crystal	case	method	remark	ΔE_B(Zn 2p) with respect to the pristine-film Zn average [eV]
a-InGaZnO4 (low density, 4.75 g/cc)	Zn atom (neighbours O at 1.89, 2.04, 2.04 and 2.14 Å; nearest metal Ga at 2.70 Å), non-defective cell, melt-quench realization 8	HSE06 ΔSCF on r2SCAN geometries	not checked against measurements; a learned potential made the glass	0.56